Compound & Symmetry & System & Theory & Iron–oxygen distance for the 2 closest oxygen neighbors [Å] & Stretching force constant between iron and each of its 2 nearest oxygen atoms [eV/Å²] & Separation between iron and its 3rd closest neighbouring oxygen atom [Å] & Fe–O stretching force constant for the 3rd nearest O atom [eV/Å²] & Interatomic distance r(Fe–O) to the 4th closest O atom [Å] & Bond-stretching force constant k between Fe and its 4th closest O atom [eV/Å²] \\
\hline
monoclinic ZrO2 & P21/c & Fe on Zr's site, charge -1, 5 unpaired electrons & r2SCAN & 1.96 & 4.1 & 2.08 & 1.3 & 2.16 & -0.8 \\